Computed values

| Crystal | Symmetry | Case | Method | Remark | Result |
|---|---|---|---|---|---|
| tetragonal YRhAl5 | P4/mmm | - | MACE-MPA-0 (machine-learned potential) | - | arithmetic mean of the Voigt and Reuss shear moduli 75.74 GPa; aggregate Young's modulus Y (VRH) 182.5 GPa; stiffness matrix element C11 199.3 GPa; stiffness matrix element C12 38.80 GPa; stiffness matrix element C13 60.85 GPa; stiffness matrix element C33 210.1 GPa |
| trigonal AuGeBi | P3m1 | - | HSE06 | - | formation enthalpy 0.14 eV/atom |
| orthorhombic ScInCdAl | Pmmm | - | WC | doubtful | mean Fermi speed 7.245 10⁵ m/s |
| monoclinic CuAu2 | C2/m | - | r2SCAN | - | average volume per atom 15.7 Å³ per atom |
| tetragonal K2MnF2Cl4 | I4/mmm | - | r2SCAN | - | net spin moment 0.33 μB per atom |
| monoclinic CsRbLi2Sn2S4 | Cm | - | MACE-MPA-0 (machine-learned potential) | without LO-TO splitting | highest-frequency Γ mode without LO–TO splitting 401 cm^-1 |
| tetragonal WPtAu | I4mm | - | PBEsol | - | formation enthalpy -0.04 eV/atom |
| monoclinic La3Bi6SbAs2 | C2/m | +0.5% (010) biaxial strain | PBEsol | - | lowest optical phonon frequency at Γ (imaginary shown as negative) 25.55 cm^-1 |